DFT results

single Pt atom adsorbed at a close-packed step of Nb(110)
functional: transition-state theory on PBEsol
remark: the same calculation in r2SCAN+rVV10 missed its lab check on barriers
rate per path of descending the step by a hop (25 °C): 3.2e-07 s⁻¹
rate per path of descending the step by a hop (100 °C): 0.0017 s⁻¹
rate per path of descending the step by a hop (250 °C): 31 s⁻¹
rate per path of descending the step by a hop (400 °C): 7000 s⁻¹

Au/Rh(111) (single adatom, B step, triangular microfacet)
functional: transition-state theory on r2SCAN+rVV10 with PBEsol's prefactor
remark: this method missed its lab check on barriers; the slab's magnetism may be an artefact
rate per path of descending the step by a hop (25 °C): 56000 s⁻¹
rate per path of descending the step by a hop (100 °C): 1.7e+06 s⁻¹
rate per path of descending the step by a hop (250 °C): 7.9e+07 s⁻¹
rate per path of descending the step by a hop (400 °C): 6.8e+08 s⁻¹

a single Zr adatom at a B step (with a triangular microfacet) of Cu(111)
functional: transition-state theory on r2SCAN+rVV10
remark: this method missed its lab check on barriers; the adatom is metastable, as it's lower once it enters or rearranges the surface
rate per path of descending the step by a hop (25 °C): 2.4e-05 s⁻¹
rate per path of descending the step by a hop (100 °C): 0.058 s⁻¹
rate per path of descending the step by a hop (250 °C): 410 s⁻¹
rate per path of descending the step by a hop (400 °C): 56000 s⁻¹

single Ti adatom at a type-A step edge (square microfacet) of Al(111)
functional: transition-state theory on r2SCAN+rVV10
remark: this method missed its lab check on barriers; the adatom is metastable, as it's lower once it enters or rearranges the surface
rate per path of descending the step by a hop (25 °C): 1.1 s⁻¹
rate per path of descending the step by a hop (100 °C): 370 s⁻¹
rate per path of descending the step by a hop (250 °C): 280000 s⁻¹
rate per path of descending the step by a hop (400 °C): 1.1e+07 s⁻¹

a single Rh adatom at a close-packed step of Ag(100)
functional: transition-state theory on PBEsol with r2SCAN+rVV10's prefactor
remark: the same calculation in r2SCAN+rVV10 missed its lab check on barriers; the adatom is metastable, as it's lower once it enters or rearranges the surface
rate per path of descending the step by a hop (25 °C): 8.2e-14 s⁻¹
rate per path of descending the step by a hop (100 °C): 1.2e-08 s⁻¹
rate per path of descending the step by a hop (250 °C): 0.0091 s⁻¹
rate per path of descending the step by a hop (400 °C): 17 s⁻¹

single Mg atom adsorbed at a close-packed step of W(110)
functional: transition-state theory on RPBE with r2SCAN+rVV10's prefactor
remark: the same calculation in r2SCAN+rVV10 missed its lab check on barriers
rate per path of descending the step by a hop (25 °C): 11000 s⁻¹
rate per path of descending the step by a hop (100 °C): 570000 s⁻¹
rate per path of descending the step by a hop (250 °C): 5.2e+07 s⁻¹
rate per path of descending the step by a hop (400 °C): 6.4e+08 s⁻¹

Au/Zn(0001) (single adatom, B step, triangular microfacet)
functional: transition-state theory on r2SCAN+rVV10
remark: this method missed its lab check on barriers; the adatom is metastable, as it's lower once it enters or rearranges the surface; only a scale, as the barrier is under 3 kT
rate per path of descending the step by a hop (25 °C): 1.4e+11 s⁻¹
rate per path of descending the step by a hop (100 °C): 2.2e+11 s⁻¹
rate per path of descending the step by a hop (250 °C): 3.7e+11 s⁻¹
rate per path of descending the step by a hop (400 °C): 4.9e+11 s⁻¹

single Mo adatom at a type-A step edge (square microfacet) of Os(0001)
functional: transition-state theory on r2SCAN+rVV10
remark: this method missed its lab check on barriers
rate per path of descending the step by a hop (25 °C): 1.3e-05 s⁻¹
rate per path of descending the step by a hop (100 °C): 0.044 s⁻¹
rate per path of descending the step by a hop (250 °C): 480 s⁻¹
rate per path of descending the step by a hop (400 °C): 84000 s⁻¹